r2SCAN run on MgNbNi₆ [P4/mmm, #123] finished: states at the Fermi level = 0.53 per eV per atom
r2SCAN run on LaZnSi [I4̄m2, #119] finished: states at the Fermi level = 0.45 per eV per atom
r2SCAN run on Co₄PdPt₅ [P4/mmm, #123] finished: states at the Fermi level = 0.73 per eV per atom
r2SCAN run on Ti3WNi2 [P4/mmm] finished: states at the Fermi level = 1.06 per eV per atom
r2SCAN run on BaCu₇Zn₅ [Imm2, #44] finished: states at the Fermi level = 0.41 per eV per atom
r2SCAN run on Ti₄CuGa₃ [P4/mmm, #123] finished: states at the Fermi level = 0.46 per eV per atom
r2SCAN run on Nb₂Cr₃Al [R3̄m, #166] finished: states at the Fermi level = 0.54 per eV per atom
r2SCAN run on Pd₇AsP₂ [I4/mmm, #139] finished: states at the Fermi level = 0.50 per eV per atom
r2SCAN run on BaMg₄Ag₂ [R3̄m, #166] finished: states at the Fermi level = 0.48 per eV per atom
r2SCAN run on Co₂Rh₄Ir₃ [C2/m, #12] finished: states at the Fermi level = 0.98 per eV per atom
r2SCAN run on Hf₂NbZn₃ [P4/mmm, #123] finished: states at the Fermi level = 0.30 per eV per atom
r2SCAN run on MnRh₃Zn₄ [P4/mmm, #123] finished: states at the Fermi level = 0.35 per eV per atom
r2SCAN run on MnCo₂Pt₉ [P4/mmm, #123] finished: states at the Fermi level = 0.80 per eV per atom
r²SCAN+rVV10 run on In₂TeCl [Pmmn, #59] finished: states at the Fermi level = 0.23 per eV per atom
r2SCAN run on hexagonal YbCu₅ [P6/mmm, #191] finished: states at the Fermi level = 0.64 per eV per atom
r2SCAN run on RhPdPtSn [F-43m] finished: states at the Fermi level = 0.36 per eV per atom